Computed values

| formula | space group | case | functional | remark | result |
|---|---|---|---|---|---|
| intermetallic FeCo₄Pd | P3m1 | - | PBEsol | - | formation energy 0.10 eV/atom |
| Ba₂LiO₂Br | R3̄m | - | SevenNet-0 (machine-learned potential) | - | volume 26.8 Å³/atom |
| calcium magnesium sulfide Ca₂MgS₃ | P3̄m1 | - | HSE06 | - | computed band gap 3.58 eV |
| B3N2As | P3m1 | on the lattice of B3N2P | SCAN | - | density of states within about 0.2 eV of the Fermi level 0.076 states/eV per atom |
| La₄N₂Se₃ | C2/c | - | PBEsol | without LO-TO splitting | highest zone-center phonon 519 cm-1 |
| Mg5ScPd3Zn3 | Imm2 | - | WC | - | formation energy -0.46 eV/atom |
| AlP | P42/mnm | -1.5% biaxial strain in the (100) plane | GFN1-xTB (tight binding) | - | energy relative to the unstrained cell 2.855 meV/atom; mean in-plane stress, positive in tension -1.378 GPa |
| Mg₄Mn₄Si₃Ge | I4mm | [110] axis strained uniaxially by +1% | r2SCAN+rVV10 | not the ground state; doubtful: the cells may be in different spin or electronic states, so their differences needn't come from the stated change | volume 16.0 Å³/atom |
| intermetallic CaYPtGa | Amm2 | - | LDA | doubtful: it relaxed to a cell whose proportions differ from the given one's by over 8% | volume 21.8 Å³/atom |
| AlBNP | Pmm2 | +2.4% axial strain along [001] at fixed cross-section | HSE06 | - | computed band gap 0.00 eV |
| AlB₃N₄ | P4̄m2 | [110] axis strained uniaxially by +3% | r²SCAN | - | lattice constant a 2.700 Å; lattice constant c 7.729 Å; density 3.405 g/cm³; mean distance to the nearest neighbour 1.636 Å; shortest distance from N to its first shell of neighbours 1.609 Å; longest distance from N to its first shell of neighbours 1.617 Å |
| intermetallic Ag₂Cu | P4/mmm | - | r²SCAN | - | density of states within about 0.2 eV of the Fermi level 0.280 states/eV per atom; Drude plasma energy (mean over directions) 8.749 eV; Drude plasma energy (in the basal plane) 8.761 eV; Drude plasma energy (along c) 8.725 eV; resistivity times mean free path, ρλ (mean over directions) 8.480 10⁻¹⁶ Ω m²; resistivity times mean free path, ρλ (in the basal plane) 8.299 10⁻¹⁶ Ω m² |
| Sc3Li2Zn | P4/mmm | - | PBEsol | - | lowest optical phonon at the zone centre (negative if imaginary) 91.26 cm⁻¹ |
| In₄AlPBi₄ | I4̄m2 | - | HSE06 | - | density of states within about 0.2 eV of the Fermi level 0.035 states/eV per atom |
| MgCd₅S₄TeSe | Cm | - | HSE06 | - | highest zone-centre vibration of the computed cell 313.7 cm⁻¹; energy of mixing from MgCd5S4Te2 and MgCd5S4Se2 in the Cm structure 4.578 meV/atom |
| vanadium silicide VSi | P2₁3 | - | LDA | - | volume 12.7 Å³/atom |
| CrCdAlF6 | P312 | - | r²SCAN | - | lowest optical phonon at the zone centre (negative if imaginary) -66.60 cm⁻¹ |
| MgCd3S4 | R3m | -3% biaxial strain in the (10-10) plane | PBEsol | - | volume 23.5 Å³/atom |
| ZrSe2 | P63mc | on the lattice of TiSe2 | optB88-vdW | - | density of states within about 0.2 eV of the Fermi level 0.250 states/eV per atom |
| GaBr₂I | P6₃/mmc | (112̄0) in-plane biaxial strain of -1.5% | r²SCAN | - | strain normal to the (11-20) plane 3.851 % |
| HgZn₃S₃Te | P3m1 | - | PBEsol | - | bulk modulus 63 GPa |
| intermetallic LuYPd₄Al₂ | P6̄m2 | - | HSE06 | - | computed band gap 0.00 eV |
| Ta2Nb4C3N3 | P3m1 | - | r²SCAN | - | volume 10.9 Å³/atom |
| intermetallic Ni₂AuGa | Fm3̄m | - | r2SCAN+SOC | - | density of states within about 0.2 eV of the Fermi level 0.557 states/eV per atom |
| Cd₅S₂Te₃ | I4̄m2 | - | SCAN+rVV10 | - | formation energy -0.55 eV/atom |
| low-pressure magnesium boron nitride | - | [11̄00] axis strained uniaxially by +3% | r²SCAN | - | static dielectric constant 8.9 |
| BeCu2SnTe4 | I-4 | -0.8% uniaxial strain along [100] | PBEsol | without LO-TO splitting | highest zone-center phonon 439 cm-1 |
| intermetallic TiPd₃Au₂ | Cmmm | - | HSE12 | - | computed band gap 0.00 eV |
| antiperovskite Sr3SnO | Pm-3m | - | r²SCAN | doubtful: the gap is so narrow that the bands may be crossed or inverted | computed band gap 0.05 eV |
| intermetallic LiNbIrGa | F4̄3m | - | r²SCAN | - | electron effective mass 0.30 m_e |
| MnGa₂S₂O₂ | C2 | - | HSE06 | not the ground state | mean distance from S to its 3 nearest neighbours 2.339 Å; mean distance from O to its 3 nearest neighbours 1.943 Å |
| intermetallic Ta₃NbW₂ | P4/mmm | - | HSE06 | - | formation energy -0.06 eV/atom |